Computed values

HSE predicts that full-Heusler Ba2HgPb has a calculated E_gap of 0.0 eV. r2SCAN+U predicts that Na2V3O7 (P-3) has a ΔH_f of -2.4 eV/atom.